First-principles data

- Sn2CGe [Pm], external pressure of 12 GPa: DFT-r2SCAN density of states within about 0.2 eV of the Fermi energy 0.345 states/eV per atom
- TiZrGe2 [R-3m], [0001] axis strained uniaxially by -1.6%: revTPSS density of states within about 0.2 eV of the Fermi energy 0.248 states/eV per atom
- ZrHfCo4Si4 [C2/m], ε = +1.5% along [001], all other strain components zero: DFT-PBE density of states within about 0.2 eV of the Fermi energy 0.562 states/eV per atom, strain energy 2.820 meV atom⁻¹, uniaxial stress (+ tensile, − compressive) 4.429 GPa
- TaNbC2 [R-3m], +1.5% biaxial strain in the (0001) plane: DFT (LDA) density of states within about 0.2 eV of the Fermi energy 0.337 states/eV per atom, Fermi-surface average of v_F 7.463 10⁵ m/s, strain energy 8.847 meV atom⁻¹, mean in-plane stress (negative in compression) 9.294 GPa